Simulation summary

- initially bare bixbyite In2O3(111), after replacing 10.1 O per nm² by S, 1.78 nm² cell: RPBE//r2SCAN+rVV10 (remark: a rebuilt layer, which a real surface needn't reach) shift of the vacuum level from the unmodified surface, relative to the potential deep in the slab 1.12 eV
- interstitial H near the Si3N4/Al0.25Ga0.75N interfaces on both polar faces, 1.2 Å into the Al0.25Ga0.75N from interface 1, the metal face, (0001), of Al0.25Ga0.75N against Si3N4, bonded to 1 N at charge +1, bonded to 2 Al + 1 Ga at charge -1: DFT-r2SCAN (remark: one site in one model; a metastable level in HSE06; the H stays a proton, with its electrons on the stack's own atoms; its depth differs with its charge; the same calculation in HSE06 missed its lab check) energy of the 0/-1 transition level relative to the valence-band edge of Al0.25Ga0.75N 1.80 eV